At the ωB97X-D3(BJ) level, the TiF₄ + HBr → TiBrF₃ + HF protolysis transition state in the gas phase (singlet path) shows an imaginary frequency magnitude of 584 cm^-1 and a sum of Hirshfeld atomic charges Σq over the fragment from reactant 1 of -0.04 e.
At the ωB97X-D3(BJ) level, the TS for the homogeneous vapor-phase exchange of ligands that converts HfF₄ and SiCl(CH₃)₃ into HfClF₃ and SiF(CH₃)₃ (singlet path) shows an imaginary frequency magnitude of 156 cm^-1 and a sum of Hirshfeld atomic charges Σq over the fragment from reactant 1 of -0.13 e.
At the B3LYP-D4/C-PCM level, the first transition state in the aqueous cleavage of the Zn-O bond of Zn(OH)(H2O)2-OZn(OH)(H2O)2 (a cluster model of an oxide of In, Ga, Zn or Sn, such as IGZO or ITO) by HF (3 further explicit waters, etchant at 1 mol/L, a path on which the metal first binds the new group; at this point: Zn-F forms) shows an imaginary frequency magnitude of 89 cm^-1.
According to ωB97X-D3(BJ), the Nb(OH)₂F₃ + H₂O → Nb(OH)₃F₂ + HF protolysis transition state in the gas phase (singlet path) has an imaginary frequency magnitude of 19 cm^-1 and a sum of Hirshfeld atomic charges Σq over the fragment from reactant 1 of 0.01 e.
At the ωB97X-D3(BJ) level, the transition state for the oxidative addition reaction MoBr₄ + H₂O → MoH(OH)Br₄ in the gas phase (singlet path) shows an imaginary frequency magnitude of 1210 cm^-1 and a sum of Hirshfeld atomic charges Σq over the fragment from reactant 1 of 0.06 e.
According to ωB97X-D3(BJ), the transition state of the gas-phase ligand exchange RhCl3 + SiH(CH3)3 → RhHCl2 + SiCl(CH3)3 (singlet path) has an imaginary frequency magnitude of 100 cm^-1, a length of the extra rhodium-silicon bond connecting the two reaction partners of 2.35 Å, a Rh-Si Mayer bond order (extra bond between the reactants) of 0.69, a length of the extra rhodium-carbon bond connecting the two reaction partners of 2.46 Å, a Rh-C Mayer bond order (extra bond between the reactants) of 0.24 and a length of the extra rhodium-hydrogen bond connecting the two reaction partners of 2.09 Å.
At the ωB97X-D3(BJ) level, the transition state of the gas-phase protolysis RuOClF3 + HCl → RuOCl2F2 + HF (singlet path) shows an imaginary frequency magnitude of 619 cm^-1 and a sum of Hirshfeld atomic charges Σq over the fragment from reactant 1 of -0.06 e.
At the ωB97X-D3(BJ) level, the transition state of the gas-phase protolysis MoHCp(CO)3 + HCl → MoHCl(CO)3 + CpH (singlet path) shows an imaginary frequency magnitude of 94 cm^-1 and a sum of Hirshfeld atomic charges Σq over the fragment from reactant 1 of -0.05 e.
According to ωB97X-D3(BJ), the transition state for the gas-phase silylation reaction ZrF₄ + SiH₂Cl₂ → Zr(SiHCl₂)F₃ + HF (singlet path) has an imaginary frequency magnitude of 235 cm^-1, a length of the extra zirconium-chlorine bond connecting the two reaction partners of 2.74 Å, a Zr-Cl Mayer bond order (extra bond between the reactants) of 0.34 and a sum of Hirshfeld atomic charges Σq over the fragment from reactant 1 of -0.13 e.
According to ωB97X-D3(BJ), the BBr₃ + CH₃SH → BBr₂SCH₃ + HBr protolysis transition state in the gas phase (singlet path) has an imaginary frequency magnitude of 967 cm^-1 and a sum of Hirshfeld atomic charges Σq over the fragment from reactant 1 of -0.21 e.
According to ωB97X-D3(BJ), the transition state of the gas-phase abstraction Nb(CH3)3Cl2 + NH2 → Nb(CH2)(CH3)2Cl2 + NH3 (doublet path) has an imaginary frequency magnitude of 1792 cm^-1, a sum of Hirshfeld atomic charges Σq over the fragment from reactant 1 of 0.03 e and a net spin population on the first reactant fragment of 0.45.
At the ωB97X-D3(BJ) level, the transition state of the gas-phase reaction MoCp2 + SiH3NHSiH3 → MoH(N(SiH3)2)Cp2 (singlet path; second reactant: a molecular model of an imide bridge; surface modeled: silicon nitride) shows an imaginary frequency magnitude of 1136 cm^-1, a length of the extra molybdenum-silicon bond connecting the two reaction partners of 3.09 Å, a Mo-Si Mayer bond order (extra bond between the reactants) of 0.15 and a sum of Hirshfeld atomic charges Σq over the fragment from reactant 1 of 0.24 e.
According to ωB97X-D3(BJ), the transition state for the gas-phase silylation reaction Pt(CH₃)₂(CO)₂ + Si₂H₆ → Pt(SiH₃)(CH₃)(CO)₂ + SiH₃CH₃ (singlet path, step 1 of 2) has an imaginary frequency magnitude of 216 cm^-1, a length of the extra platinum-silicon bond connecting the two reaction partners of 2.71 Å, a Pt-Si Mayer bond order (extra bond between the reactants) of 0.24 and a sum of Hirshfeld atomic charges Σq over the fragment from reactant 1 of 0.14 e.
According to ωB97X-D3(BJ), the saddle point of the gas-phase AlH(CH₃)₂ + CH₃CH(CH₃)OH → Al(CH₃CH(CH₃)O)(CH₃)₂ + H₂ protolysis step (singlet path) has an imaginary frequency magnitude of 1237 cm^-1, a length of the extra aluminum-hydrogen bond connecting the two reaction partners of 1.81 Å, an Al-H Mayer bond order (extra bond between the reactants) of 0.21 and a sum of Hirshfeld atomic charges Σq over the fragment from reactant 1 of -0.02 e.
At the ωB97X-D3(BJ) level, the transition state of the gas-phase abstraction W((CH3)3CN)2(N(CH3)2)2 + OH → W(CH3C(CH2)(CH3)N)((CH3)3CN)(N(CH3)2)2 + H2O (doublet path) shows an imaginary frequency magnitude of 1149 cm^-1, a sum of Hirshfeld atomic charges Σq over the fragment from reactant 1 of 0.14 e and a net spin population on the first reactant fragment of 0.41.